TaMo3S8, sheet by revPBE (remark: doubtful: it includes the strain energy of another functional's geometry) => energy of mixing from MoS2 and TaS2 as such sheets 11.13 meV/atom